First-principles data

Calculations on a (11-20) slab of HgGeS (~9 Å thick, outermost Ge replaced by Sn) with SOGGA yield an E_vac − E_CBM of 3.96 eV.

With optPBE-vdW, we obtain for the (110) surface of Y4RuPt3 [P4/mmm] (4.8 Å film) a density of states within about 0.2 eV of the Fermi energy of 0.750 states/eV per atom.

With r²SCAN+rVV10, we obtain for substitutional antimony on the tellurium site (Sb_Te) (site 3 of 4) in trigonal NbMo2Se2Te4 [P3m1] (substitution level 1/16) a cell length a of 3.506 Å, a unit cell dimension c of 21.17 Å, an average bond length at the dopant site (3 nearest neighbors) of 2.766 Å and a relative change in mean atomic volume of -0.528 %.

Calculations on the (11-20) surface plane of hexagonal Ta4AuC2As [P-6m2] (slab thickness = 8.1 Å) with HISS yield a density of states within about 0.2 eV of the Fermi energy of 0.347 states/eV per atom.